Calculations on Ru on N's site in TiTaN2 in I41/amd (an ordered alloy) with r2SCAN yield a Ru Bader charge of -1.46 e, an atomic magnetic moment of ruthenium of 0.0 μB, a relaxation volume of 14.1 Å3, a shortest Ru-Ti interatomic distance of 2.24 angstrom and a shortest Ru-Ta interatomic distance of 2.38 angstrom.
Calculations on an H atom (neighbours Ga at 1.57 Å (which has 3 O); nearest O at 2.65 and 2.75 Å) at an O vacancy holding two H (charge 0; as two H on metals; the missing O was bonded to 3 Ga; nearest metals Ga at 1.6 Å, Ga at 2.2 Å, Ga at 3.1 Å, Zn at 3.2 Å and Ga at 3.3 Å) in amorphous gallium zinc oxide with an atomic Ga:Zn ratio of 2:1 with LAK on r²SCAN geometries (remark: such values missed their lab check, which had only other elements; a learned potential made the glass) yield a ²H QCC (C_Q) of 0.074 MHz and an electric-field-gradient (EFG) asymmetry η of 0.09.
With r²SCAN+rVV10//rev-vdW-DF2, we obtain for the reaction TaI2* + H* → TaI* + HI* on N-terminated ε-TaN(10-11) (remark: the same calculation in rev-vdW-DF2 missed its lab check; no saddle, and the path may rise further) a maximum energy along the proposed reaction path, relative to the separately adsorbed reactants of 3.13 eV.
With optB88-vdW on rev-vdW-DF2 geometries, we obtain for an ordered monolayer of the phosphonic acid C6H7O3P (R-PO(OH)2 → RPO3H* + ½ H2, R = phenyl) on clean Cu(100) single-crystal surface (5.26 molecules per nm², 2 per cell) (remark: this kind of calculation missed its lab check; such changes were mostly too negative; noisy by about 0.05 eV; a proton has passed between the heads, so the equation gives their average form) a work function change upon coating of -1.63 eV.
Calculations on SiH$_{3}$(NiPr$_{2}$) adsorbed on the clean W(110) surface (coverage 0.88 per nm², intact) with vdW-DF2 (remark: the same calculation in r2SCAN+rVV10 missed its lab check; partly dissociated, with a bond stretched by over 18%; at best metastable, as a reacted form is lower in r2SCAN+rVV10) yield an E$_{ads}$ (negative for stable adsorption) of -1.85 eV.
Calculations on the reaction Ge-H* + SiH3Cl → Ge-Cl* + SiH4 on H-terminated Ge(100)-(2×1), one H per surface dimer atom (1.28 nm² cell, gas at 10 Pa) with transition-state theory on rev-vdW-DF2//r²SCAN+rVV10 (remark: this method missed its lab check on sticking probabilities; a lower path may exist) yield a common logarithm of the net per-site reaction rate in s⁻¹ at 150 °C, competition from other reactions ignored of -12.9, a common logarithm of the net per-site reaction rate in s⁻¹ at 250 °C, competition from other reactions ignored of -10.1, a common logarithm of the net per-site reaction rate in s⁻¹ at 350 °C, competition from other reactions ignored of -8.2 and a common logarithm of the net per-site reaction rate in s⁻¹ at 450 °C, competition from other reactions ignored of -6.8.
With r2SCAN, we obtain for an isolated [111] nanowire with a diameter of 0.43 nm, made of metallic rhodium (Rh) in Fm-3m (7 atoms per repeat) (remark: magnetic here, unlike the bulk, perhaps spuriously; functionals differ widely on its moments) an electronic density of states at the Fermi energy, N(E$_{F}$) of 1.19 states/(eV atom).
Calculations on a Si atom (in C6H14NSi; bonded to N, and to O and 2 Ir of the surface) of reacted SiH3(NiPr2) (split into C6H14NSi (on Ir and O), 2 × H (on Ir) and OH (with O from the slab, with no bond to the surface)) on Ir(111) surface with a 1/4 ML (2×2) oxygen overlayer in fcc hollow sites (coverage 0.98 per nm²) with r²SCAN on r²SCAN+rVV10 geometries (remark: other products may be lower) yield a ground-state partial charge on Si from Bader analysis of 2.57 e, a q$_{Bader}$(Si) with the core hole (hole charge included) of 1.82 e and an adsorbate Bader electron gain in the core-hole state (overstates charge transfer) of 1.58.
With r²SCAN+rVV10, we obtain for the reaction O-SiH3* + H2O2 → O-SiH2(OOH)* + H2 (co-reactant's ligand exchange; following O-H* + SiH3(NiPr2) → O-SiH3* + HNiPr2; the grafted Si is bonded to one O of the surface) on α-cristobalite SiO2(101) with 4.9 single silanols per nm² (1.63 nm² cell) a zero-point vibrational energy (ZPVE) correction to the barrier height, measured from the adsorbed state of -0.11 eV, a ZPE contribution to the saddle-point energy relative to the separated reactants of -0.03 eV, a change in the pre-reaction adsorption energy on including ZPE of 0.08 eV and a zero-point correction to ΔE$_{rxn}$, from the separated reactants to the separated products of -0.15 eV.
Calculations on NH$_{3}$(ads) → NH$_{2}$(ads) + H(ads) on the Ru(10-11) surface with r²SCAN+rVV10//rev-vdW-DF2 (remark: the same calculation in rev-vdW-DF2 missed its lab check) yield an E$_{a}$ from the adsorbed reactant of 0.86 eV and an E$_{TS}$ − E(gas-phase reactant) of -0.46 eV.
With RPBE//rev-vdW-DF2, we obtain for the reaction W((CH3)3CN)(N(CH3)2)* → W((CH3)3CN)* + N(CH3)2* on Si-terminated tetragonal WSi2(112) (remark: this method puts whole depositions too far uphill) a ΔE$_{rxn}$ (species adsorbed separately) of -0.54 eV.
With RPBE-D3//r²SCAN+rVV10, we obtain for Si(nPr)Cl3 adsorbed on hydroxylated monoclinic ZrO2(-111), with 4.5 bridging OH per nm² (coverage 0.75 per nm², intact) (remark: not checked against measurements; partly dissociated, with a bond stretched by over 18%; at best metastable, as a reacted form is lower in r2SCAN+rVV10; a bond of the surface opens) an E$_{ads}$ (negative for stable adsorption) of -1.38 eV.
Calculations on Sn$_{Si}$–N$_{i}$ in diamond cubic silicon in Fd-3m (charge +1, Cs symmetry, local vibrational mode: the 2nd highest of 3) with HSE06 at r²SCAN's lattice (remark: the structure may be metastable in r2SCAN) yield a harmonic frequency calculated in the 64-atom host supercell with one k-point of 823 cm⁻¹.
With dielectric-dependent range-separated hybrid r²SCAN, we obtain for niobium atom replacing tungsten in a free-standing WSi$_{2}$N$_{4}$ monolayer (remark: such values missed their lab check) a transition level ε(0/1−) measured from the VBM of 0.89 eV, a transition level ε(0/1−) measured down from the CBM of 2.37 eV and a (0/-1) transition level referenced to vacuum of -4.90 eV.
With r²SCAN molecular dynamics, we obtain for a lattice N atom given an initial recoil energy in silicon nitride (Si$_{3}$N$_{4}$) (β-Si3N4 structure, on a threefold axis, bonded to 3 Si, 182-atom cell at 0 K, kicked about 3° off [0001], 87° from pointing at a bonded neighbour, on a line that passes 0.1 Å from the N atom 2.9 Å ahead, one trajectory after a recoil of 17.2 eV) a kinetic energy of the primary knock-on atom at 2.94 fs of 16.08 eV, a kinetic energy of the primary knock-on atom at 3.7 fs of 15.41 eV, a kinetic energy of the primary knock-on atom at 5.27 fs of 13.57 eV, a kinetic energy of the primary knock-on atom at 7.85 fs of 10.12 eV, a kinetic energy of the primary knock-on atom at 11.98 fs of 6.76 eV and a kinetic energy of the primary knock-on atom at 17.49 fs of 1.38 eV.
With RPBE on rescaled PBEsol geometries, we obtain for a free-standing (110) slab, 0.42 nm thick, of platinum (Pt) in Fm-3m (3 atomic layers) (remark: this method missed its lab check on elements' work functions) a work function Φ of 4.98 eV.